First-principles data

orthorhombic CeB (Cmcm) was studied in DFT (r2SCAN), where its heat of formation equals -0.36 eV/atom.
Within DFT (r2SCAN), a V_La^× center in monoclinic Cs11La13N2Se3S20 (Pm) (La-rich) is found to have an E_form of 3.76 eV.
Within DFT (r2SCAN), cubic Ta3MoC4 (Pm-3m) is found to have a bulk modulus B0 of 341 GPa.
Within DFT (r2SCAN), K2MgSn (Cmcm) (no spin) is found to have a heat of formation of -0.24 eV/atom.
A dilute Cu solute in Fe3Co9Al4 (Pm-3m) was studied in DFT (r2SCAN), where its dilute heat of solution of Cu equals 0.77 eV, its enthalpy of solution of Cu at saturation equals 0.77 eV, its ΔV per Cu atom equals 3.6 Å^3 and its enthalpy of solution at saturation relative to that from the pure element equals 0.00 eV.
Within DFT-PBEsol, trigonal Cr2TiN2H (P-3m1) is found to have a heat of formation of -0.91 eV/atom.
Within the study of a defect (r2SCAN, against HSE06's band edges), a B_Si center in monoclinic BaGeSi5N8 (Cc) is found to have a dopant defect formation energy with EF at the centre of the gap of 0.51 eV.
Within DFT (r2SCAN), cubic Sc8ON7 (Fm-3m) is found to have a heat of formation of -2.36 eV/atom.
Within DFT (r2SCAN), CaCu2O4 (I-42d) is found to have a heat of formation of -1.37 eV/atom.
Within DFT (r2SCAN), a (21-30)-oriented surface of hexagonal RhGaAl2 (P6_3/mmc) is found to have a γ_surf of 1.08 J m-2.
Experiment gives Cu(IO3)2 (P21) a density of 5.275 g/cm³ (α, monoclinic). alpha-Cu(IO3)2 was studied in r2SCAN+U, where its mass density equals 5.19 g cm⁻³ and its energy relative to competing phases equals -60 meV/atom.
Within r2SCAN+rVV10, harmonic, tetragonal Ag5Bi4S9 (I4/mmm) is found to have a lowest zone-centre optical mode frequency calculated with r2SCAN (negative if imaginary) of -14 cm^-1, a maximum Γ-point phonon frequency ω_max (r²SCAN, no non-analytic term correction) of 255 cm^-1, an ω_min at cell-doubling q-points (r2SCAN, negative if imaginary) of -65 cm^-1, a largest-magnitude imaginary frequency in the r2SCAN phonon spectrum (shown as negative, 0 if none) of -65 cm^-1 and a max. phonon freq. (r2SCAN) of 296 cm^-1.